ScMgInAl (Pmmm) was studied in r2SCAN meta-GGA, where its average volume per atom equals 20.2 Å³ per atom.
Within r2SCAN meta-GGA, ZrYAs2 (P4/mmm, no. 123) is found to have an average volume per atom of 22.2 Å³ per atom.
Fe4Ir5Ga (P4/mmm) was studied in r2SCAN meta-GGA, where its average volume per atom equals 13.5 Å³ per atom.
Within r2SCAN meta-GGA, antiperovskite AlCe3N (Pm-3m, no. 221) is found to have an average volume per atom of 23.7 Å³ per atom.
HgKAsO4 (I-4, no. 82) was studied in r2SCAN meta-GGA, where its average volume per atom equals 19.5 Å³ per atom.
Within r2SCAN meta-GGA, Ba2BN2H (Pnma, no. 62) is found to have an average volume per atom of 19.6 Å³ per atom.
Bi3GaBa3 (Cmce, no. 64) was studied in r2SCAN+rVV10, where its average volume per atom equals 40.1 Å³ per atom.
IrAg3Cl8 (C222, no. 21) was studied in r2SCAN+rVV10, where its average volume per atom equals 23.9 Å³ per atom.
Within r2SCAN meta-GGA, Sn5As4S (I4/mmm, no. 139) is found to have an average volume per atom of 23.9 Å³ per atom.
GaNi3Y3 (Cmcm, no. 63) was studied in r2SCAN meta-GGA, where its average volume per atom equals 18.9 Å³ per atom.
Within r2SCAN meta-GGA, In3Zr10Sb3 (P-62m, no. 189) is found to have an average volume per atom of 22.7 Å³ per atom.
Within r2SCAN+U, TlFeCrF6 (Cc) is found to have an average volume per atom of 16.7 Å³ per atom.
Within r2SCAN meta-GGA, Sn2GaBa2 (C2/m, no. 12) is found to have an average volume per atom of 34.0 Å³ per atom.
Zn2IrTi5 (I4/mmm, no. 139) was studied in r2SCAN meta-GGA, where its average volume per atom equals 15.5 Å³ per atom.
Within r2SCAN meta-GGA, Ag2Pd4Ba3 (C2/m, no. 12) is found to have an average volume per atom of 25.9 Å³ per atom.
Within r2SCAN meta-GGA, In5Ir9B4 (P-62m, no. 189) is found to have an average volume per atom of 15.6 Å³ per atom.